Simulation summary

orthorhombic perovskite GdGaO3 | DFT (r2SCAN) | density ρ 8.14 g cm⁻³ | signed distance to the hull of all other phases (positive above) 24 meV per atom | energy of cohesion 6.02 eV atom⁻¹
hexagonal Al4SiC4, (10-10) facet | r²SCAN+rVV10 | specific surface energy 2.02 J/m^2
La2Al7 (space group P-3m1) | DFT (r2SCAN) | total magnetic moment per atom 0.00 μB/atom
Y5Mo2O12 (space group C2/m) | DFT (r2SCAN) | formation energy per atom -3.35 eV atom⁻¹
beta-CuB4O7 | r²SCAN+U | total magnetic moment per atom 0.00 μB/atom
Mg4PdPt (space group I422) | DFT (r2SCAN) | formation energy per atom -0.64 eV atom⁻¹
AgHgF3 (space group R3c) | DFT (r2SCAN) | formation energy per atom -1.40 eV atom⁻¹
NaBS2 (space group R-3c) | r²SCAN+rVV10 | density ρ 2.04 g cm⁻³ | energy of cohesion 4.30 eV atom⁻¹
Ti2NiB2 (space group P4/mbm) | DFT (r2SCAN) | density ρ 5.65 g cm⁻³ | signed distance to the hull of all other phases (positive above) 57 meV per atom | energy of cohesion 6.04 eV atom⁻¹ | DOS(E_F) 0.55 per eV per atom
Zr2MoIn (space group P4/mmm) | DFT (r2SCAN) | formation energy per atom -0.28 eV atom⁻¹
Al4HfO8 (space group C2/m) | DFT (r2SCAN) | formation energy per atom -3.36 eV atom⁻¹
Hf2Co7 (space group Fmmm), (100) facet | DFT (r2SCAN) | specific surface energy 2.36 J/m^2
NaCdAs (space group Pnma) | the RPA on formation and cohesion (on r²SCAN's orbitals) | RPA cohesive energy 2.09 eV atom⁻¹ | formation energy in the random phase approximation -0.48 eV atom⁻¹
Sc2(CN2)3 (space group R-3c) | DFT (r2SCAN) | shear modulus μ 31.6 GPa | tensile modulus 85 GPa
NaBeAs (space group P63/mmc) | r²SCAN+rVV10 | compression modulus 49 GPa
Ca2NiGa3 (space group Cm) | DFT (r2SCAN) | formation energy per atom -0.51 eV atom⁻¹